First-principles data

Q: What does TASK on r2SCAN geometries give for Al-doped GaN (P63mc, 2.78% of Ga sites substituted, 1.2×10²¹ cm⁻³) (non-SOC calculation, ordered array of neutral impurities, host at its undoped r2SCAN lattice constants) (remark: not checked against measurements)?
A: The folding-corrected conduction band slope dE/dk relative to the undoped band's, at the energy one electron per dopant would fill up to is 1, the spectral weight of the unfolded conduction band at the hypothetical EF for n = N_dopant is 99 %, the projection of the conduction band onto Al atoms at the Fermi energy for one electron per dopant atom is 0.3 % and the fraction of the conduction band on the replaced host atom prior to doping, at the filling level for one electron per dopant is 1.0 %.

Task: estimate the transition-state theory on rev-vdW-DF2//r2SCAN+rVV10 result for the etch step (*Ge)2(*GeH)Ge(OH) + HF(g) → (*Ge)2GeF(OH) + *GeH2 (HF breaking the Ge-Ge dimer bond) on hydrogen-passivated Ge(100)-2×1 surface with one hydrogen atom on each dimer atom (simulation cell of 1.28 nm²) (remark: r2SCAN+rVV10 missed its lab check on barriers).
Answer: log10 of the reaction rate per free site in s⁻¹ from the gas phase at 1 Torr and 25 °C -9.5, log10 of the reaction rate per free site in s⁻¹ from the gas phase at 1 Torr and 250 °C -4.2, log10 of the reaction rate per free site in s⁻¹ from the gas phase at 1 Torr and 600 °C -1.3, log10 of the forward rate constant (s⁻¹) at 25 °C, starting from the adsorbed reactant -9.4, log10 of the forward rate constant (s⁻¹) at 250 °C, starting from the adsorbed reactant 0.2 and log10 of the forward rate constant (s⁻¹) at 600 °C, starting from the adsorbed reactant 5.3

Task: estimate the PBEsol on HSE06 geometries result for the Ca_Ga–Cd_Ga complex in wurtzite gallium nitride (charge -1, spin 1/2, about Cs symmetry, nucleus: Ca with 4 N at 2.21 to 2.25 Å, part of the defect, 2.24 Å from the atom with the most spin).
Answer: ⁴³Ca quadrupolar coupling constant CQ -1.54 MHz and integrated spin magnetization in the atom's Voronoi volume 0.030 electrons

Q: What does PBEsol on r2SCAN geometries give for the point defect Os_Rh in rhodium silicide (RhSi) (Pnma, No. 62) (remark: not checked against measurements)?
A: The Os impurity formation energy, referenced to bulk Os and bulk Rh is 1.06 eV.

Q: What does HSE06 ΔSCF on r2SCAN+rVV10 geometries give for a C atom (in C9H21O3Ti; bonded to 3 H and C; one of 6 alike) of the adsorbed product of the step O-SiMe3* + Ti(OiPr)4 → O-Ti(OiPr)3* + SiMe3(OiPr) (earlier: SiMe3(NMe2) binds at O-H and loses NMe2 as HNMe2) on α-cristobalite SiO2(101) with 4.9 Q³ silanols/nm² (coverage 0.61 × 10¹⁴ cm⁻²) (remark: its lab check passed, but had no case like this; the product may have lower forms)?
A: The C 1s binding energy (referenced to the vacuum level of the adsorbate-free surface, calibrated to one measured line) is 290.27 eV.

Task: estimate the RPBE-D3(0) on r2SCAN+rVV10 geometries result for a single Se atom on suspended graphene containing a 21.8° pentagon-heptagon tilt grain boundary (remark: barely checked against measurements).
Answer: energy released on binding the free atom at its most stable site 0.96 eV

Task: estimate the r2SCAN+rVV10 on rev-vdW-DF2 geometries result for an ordered monolayer of the amine C18H39N (R-NH2 → RNH2*, R = octadecyl) on bare α-Al2O3(1-102) (4.11 molecules per nm², 1 per cell) (remark: not checked against measurements).
Answer: reaction energy per molecule relative to the uncoated surface and gas-phase molecules (negative = favorable) -3.41 eV

Task: estimate the RPBE ΔSCF on r2SCAN+rVV10 geometries result for an O atom (bonded to H and C, and to Pt of the surface) of intact adsorbed iPrOH on clean Pt(111) (coverage 0.94 × 10¹⁴ cm⁻²) (remark: not checked against measurements).
Answer: core-level O 1s binding-energy shift (relative to O bonded to H and C in gaseous iPrOH, after adding the adsorbate-free surface's work function) -0.77 eV

Task: estimate the r2SCAN result for an O atom (bonded to 3 In and 1 Zn; 3.15 Å from the defect) at an O vacancy holding one H (charge +1; as H on metal; the missing O was bonded to 2 In and 2 Ga; nearest metals In at 2.1 Å, Ga at 2.2 Å, Ga at 2.4 Å, In at 2.5 Å and Zn at 2.9 Å) in amorphous indium gallium zinc oxide with an atomic ratio of In:Ga:Zn = 2:3:1 (remark: such values missed their lab check; a learned potential made the glass).
Answer: C_Q(¹⁷O) -2.74 MHz and EFG asymmetry parameter η 0.85

Task: estimate the HSE06 result for tungsten substituting for gallium together with added hydrogen near the amorphous Al2O3/amorphous InGa3Zn2O8 interface (z = 0.6 Å into amorphous InGa3Zn2O8, with z = 0 at interface 1) (remark: one site in one model; includes a wider rearrangement of the stack; an unsure charge correction; the passivant doesn't stay bonded at the defect; its depth differs with its charge; not checked against measurements).
Answer: binding energy of H relative to a free H atom (positive if bound), charge state +3 before and after binding 0.17 eV, dissociation energy for release of a free H atom, EF = E_VBM of a-InGa3Zn2O8 5.55 eV, binding energy of H relative to a free H atom (positive if bound), Fermi level at midgap of amorphous InGa3Zn2O8 4.12 eV and binding energy of H relative to a free H atom (positive if bound), Fermi level at the CBM of amorphous InGa3Zn2O8 2.69 eV

Task: estimate the PBEsol at r2SCAN's lattice result for Ta on Hf's site next to interstitial H in HfO2 (Pca21) (charge -2, C1 symmetry, local vibrational mode: the 2nd highest of 3).
Answer: harmonic frequency ω 1288 1/cm

Q: What does PBEsol on HSE06 geometries give for In on Al's site (charge 0; 1.4 Å into the amorphous Al2O3 from the interface; nearest its centre are In at 0.0 Å, O at 2.0 Å and O at 2.0 Å) in a stack of amorphous Al2O3 on amorphous InGaZnO4 (remark: atoms' shifts narrowly missed their lab check; one small model of the interface; includes a wider rearrangement of the stack; atoms move off their sites)?
A: The defect-induced O 1s BE shift in the initial-state approximation (one atom, 3.3 Å from the defect center) is 0.06 eV and the defect-induced Ga 2p BE shift in the initial-state approximation (one atom, 3.4 Å from the defect center) is 0.14 eV.

Task: estimate the r2SCAN result for an O atom (bonded to 2 In and 2 Zn; 2.48 Å from the defect) at interstitial H (charge -1; as H on metal; nearest metals In at 1.9 Å, In at 2.0 Å, In at 2.9 Å, Zn at 3.1 Å and Zn at 3.4 Å) in amorphous ternary oxide containing indium and zinc in a mole ratio of 5 to 1 (remark: such values missed their lab check; a learned potential made the glass; usually not the lowest form at this charge).
Answer: C_Q(¹⁷O) 2.58 MHz and EFG asymmetry parameter η 0.57

Task: estimate the RPBE//rev-vdW-DF2 result for dissociation of adsorbed SiCl3 into SiCl2* and Cl* on the Ru/Si-terminated (110) surface of CsCl-type RuSi at an extra Si precoverage of 14.4 nm⁻² (in-plane cell area 0.97 nm²) (remark: the surface itself rearranges).
Answer: ETS − E(separately adsorbed products) 0.74 eV

Q: What does r2SCAN+rVV10 give for the band of the bend of SiH bonded to Ge and two Si (2 modes per cell) beside the reacting site before the step GeH4(g) → GeH3* + H* (at two bonded surface atoms (bare Ge and bare Ge)) on otherwise H-covered Si(110) (1.3 nm² cell) (remark: not checked against measurements)?
A: The IR intensity per cell with the field normal to the surface is 1.3 km/mol.

Task: estimate the r2SCAN result for BAs (F-43m) with a substitutional beryllium concentration of 2.3×10²¹ cm⁻³ (6.25% of the boron sublattice) (non-SOC calculation, ordered array of neutral impurities, host at its undoped r2SCAN lattice constants) (remark: the same calculation in HSE06 missed its lab check).
Answer: m*_opt (holes) 0.387 m_0 and unscreened plasma frequency 2.85 eV

Q: What does RPBE//r2SCAN+rVV10 give for the reaction WCl5 → WCl4* + Cl* (dissociative adsorption) on clean Co(0001) (A = 0.84 nm² per surface cell) (remark: not checked against measurements; its electronic state is in doubt)?
A: The reactant adsorption energy (negative if bound) is -1.58 eV, the reaction energy ΔE, separated reactants → product is -1.63 eV and the energy change from the separated reactants to the product, at the best site located is -2.02 eV.

Q: What does HSE06 give for the point defect Os_Si in β-silicon nitride (P63/m, No. 176) (charge +1, spin 1/2, about Cs symmetry, nucleus: Si with 4 N at 1.73 Å, 5.36 Å from the atom with the most spin, mean of 2 alike)?
A: The integrated spin magnetization in the atom's Voronoi volume is 0.001 electrons and the l = 1 component of the spin population in the atom's PAW sphere is 0.001 electrons.

Task: estimate the r2SCAN result for diffusion of the pair of substitutional Ti and a vacancy on Al sites along the Σ3 (112)[1-10] symmetric tilt grain boundary in L12 Al3Sc (remark: not checked against measurements; not relaxed in its magnetic state).
Answer: E_seg relative to the same defect in bulk Al3Sc (negative = bound) -1.46 eV

Q: What does r2SCAN on HSE06 geometries give for the point defect Rh_Sn in rutile tin dioxide (P42/mnm, No. 136) (charge 0, spin 1/2, about D2h symmetry, nucleus: Sn with 6 O at 2.06 to 2.07 Å, 3.18 Å from the atom with the most spin, mean of 2 alike) (remark: the isotropic part lacks core polarization)?
A: The a_iso(¹¹⁹Sn) is 65.7 MHz and the A_dip(¹¹⁹Sn) (A∥ = A_iso + 2A_dip) is -0.51 MHz.

Q: What does r2SCAN give for polar orthorhombic (Pca21) Hf0.5Zr0.5O2 with Ho on 12.5% of the cation sites and compensating vacancies on 3.12% of the O sites (stress-free, one quasi-random Hf14Zr14Ho4O62 cell)?
A: The mean static relative permittivity at constant strain is 24.7, the εa at fixed strain (static, long axis) is 20.8, the ε22(0), electronic plus ionic, at fixed strain is 24.8 and the clamped static relative permittivity along the polar axis c is 28.4.

Task: estimate the ωB97M-V//r2SCAN+rVV10 result for the ligand transfer F* + AlCl(CH3)2 → CH3* + AlFCl(CH3), which hands CH3 to a top Al atom (originally bonded to 6 F; already with 1 CH3 in place of as many F) on α-AlF3(01-12) at its sixfold site (1.92 nm² cell) (remark: r2SCAN+rVV10 missed its lab check on barriers; a lower path may exist).
Answer: Ea from the adsorbed state 2.19 eV, transition state energy with respect to the separated reactants 0.05 eV and Ea,rev (from the adsorbed products) 0.54 eV

Q: What does optB88-vdW//rev-vdW-DF2 give for dissociation of adsorbed SiH2Cl2 into SiHCl2* and H* on Si-terminated CoSi2(111) bearing 1.3 ⁱPr-amd per nm² (1.49 nm² cell, iPr-amd: N,N'-diisopropylacetamidinate) (remark: the same calculation in rev-vdW-DF2 missed its lab check on clean surfaces' barriers)?
A: The activation energy (Ea) relative to the adsorbed reactant state is 0.91 eV, the ETS − E(separately adsorbed products) is 1.82 eV and the transition-state energy relative to the gas-phase reactant is 0.41 eV.

Q: What does r2SCAN + Boltzmann transport with a constant relaxation time give for Mg2Pd (Fd-3m) (r2SCAN structure) (remark: this method missed its lab check on Hall coefficients for a constant mean free path)?
A: The ordinary Hall effect (OHE) coefficient at 295 K (weak field, negative for electrons) is -2.47 ×10⁻¹⁰ m³/C.

Task: estimate the r2SCAN with HSE06 band edges result for Sb on La's site in cubic La2O3 (Ia-3) (on the 8a site with 6 O neighbours at a mean 2.45 Å).
Answer: maximum stable charge state, q_max 2 e and lowest stable net charge -2 e

Task: estimate the RPBE result for a single Co adatom on Al(111) with Cu in a quarter of its top layer (remark: not checked against measurements; the adatom is metastable, as it's lower once it enters or rearranges the surface; functionals disagree on its spin; the added element's arrangement is assumed).
Answer: adatom–substrate atom exchange barrier 0.267 eV

Q: What does rev-vdW-DF2 give for the elementary step *CH3CHCH3 → *CH3CCH3 + *H on tetragonal-phase MoSi2(110) with mixed Mo/Si termination (remark: not checked against measurements)?
A: The reaction energy for separately adsorbed reactants and products is 0.06 eV.

Task: estimate the r2SCAN ΔSCF result for a Ga atom (neighbours O at 1.83, 1.87, 1.88 and 1.88 Å; nearest metal In at 3.07 Å; 2.28 Å from the defect) at an O vacancy (charge +2; the missing O was bonded to 2 In and 2 Ga; nearest metals Ga at 2.3 Å, Ga at 2.3 Å, In at 2.4 Å, In at 2.4 Å and In at 3.6 Å) in amorphous ternary oxide containing indium and gallium in a mole ratio of 2 to 1 (remark: not checked against measurements; a learned potential made the glass; without the cell's charged background, about 0.2 eV higher per unit of positive charge).
Answer: Ga 2p core-level binding energy shift relative to the Ga average in the defect-free film 0.54 eV

Task: estimate the LAK on r2SCAN geometries result for an O atom (bonded to 3 In at 2.05 to 2.08 Å) in amorphous In-Ga-Zn oxide (In:Ga:Zn = 5:1:6) (defect-free, quenched sample 5) (remark: such values missed their lab check; a learned potential made the glass).
Answer: C_Q(¹⁷O) 4.83 MHz

Q: What does r2SCAN+rVV10 give for the etch step *RuO2 + *F → RuO2F(g) (the Ru is an adatom, and takes F from the terrace) on Ru(10-10) with 1.1×10¹⁴ F/cm² on its terrace (surface area of 0.92 nm² per cell) (remark: its electronic state is in doubt; r2SCAN+rVV10's magnetism here may be an artefact)?
A: The ruthenium-fluorine distance in the transition-state geometry, for the bond that forms is 1.94 Å, the r(Ru-F) at the TS, bond broken is 5.09 Å and the lower bound on the imaginary-mode wavenumber of the transition state is 83 1/cm.

Q: What does HSE06 on r2SCAN geometries give for a Ga atom (bonded to 5 O; to 4 O without the defect; 2.41 Å from the defect) at interstitial H (charge +1; as a hydroxyl; nearest metals Ga at 2.4 Å, Ga at 2.6 Å, Ga at 2.7 Å, In at 2.8 Å and In at 2.9 Å) in amorphous ternary oxide containing indium and gallium in a mole ratio of 1 to 5 (remark: such values missed their lab check; a learned potential made the glass; the sign means little, as η is near 1)?
A: The ⁷¹Ga NMR quadrupolar coupling parameter C_Q is -18.0 MHz.

Q: What does r2SCAN + transition-state theory give for the O2 interstitial in amorphous InGaZnO4 with a low mass density of 5.24 g cm⁻³ (mean of void-adjacent sites) (remark: a learned potential made the glass; not checked against measurements; only 4 of 8 sites gave a value; it may sooner change its charge at most sites; a lower hop is often missed; one hop doesn't show how mobile it is)?
A: The lg of the lowest-barrier O2 hop rate in s⁻¹ at 100 °C and charge 0 is -12.8, the lg of the lowest-barrier O2 hop rate in s⁻¹ at 250 °C and charge 0 is -6.1 and the lg of the lowest-barrier O2 hop rate in s⁻¹ at 400 °C and charge 0 is -2.3.